Computed values

MACE-MPA-0 (machine-learned potential) run on Co2CuPdPtSi in P-4m2, superlattice with a 2 + 2 repeat finished: G_VRH = 25.69 GPa, polycrystalline Young's modulus (Hill) = 72.52 GPa, single-crystal elastic constant C11 = 172.9 GPa, single-crystal elastic constant C12 = 141.8 GPa, single-crystal elastic constant C13 = 116.5 GPa, single-crystal elastic constant C33 = 148.1 GPa
PET-OMAD-S (machine-learned potential) run on Cd2GeN4Si in I-4, superlattice with a 1 + 1 repeat finished: G_VRH = 72.97 GPa, polycrystalline Young's modulus (Hill) = 191.1 GPa, highest Gamma-point phonon wavenumber of the calculated cell = 821.9 cm⁻¹, Poisson's ratio ν_H in the Hill approximation = 0.309, aggregate compressional wave velocity V_P = 6.425 km s⁻¹, isotropic aggregate V_S = 3.374 km s⁻¹
r2SCAN+rVV10 run on CoNi3Se4 in P-43m finished: average volume per atom = 18.2 A^3/atom
TPSS run on Cd2Cs2LaS6Sc in C2/m, superlattice with a 1 + 1 repeat (remark: doubtful: it includes the strain energy of another functional's geometry) finished: formation energy from the elements = -1.43 eV atom⁻¹